Computed values

| Crystal | Space group | Case | Functional | Remark | Result |
|---|---|---|---|---|---|
| a-In–Ga–Zn–O with cation ratio In:Ga:Zn = 4:2:3 | - | O atom (bonded to 1 In, 1 Ga and 1 Zn; 3.27 Å from the defect) at an O vacancy holding one H (charge -1; as H on metal; the missing O was bonded to 1 In, 1 Ga and 2 Zn; nearest metals Ga at 1.7 Å, Zn at 1.9 Å, Zn at 1.9 Å, In at 2.6 Å and Ga at 3.2 Å) | HSE06 on r2SCAN geometries | such values missed their lab check; a learned potential made the glass; metals trap two of the electrons, and in HSE06 such forms are almost never as stable as charge +1 | NQCC C_Q for ¹⁷O 4.59 MHz |
| tetragonal tungsten disilicide | No. 139 | vanadium interstitial defect | optB86b-vdW on r2SCAN geometries | not checked against measurements; may not be converged with the cell's size | solution energy of V relative to bulk V 6.18 eV |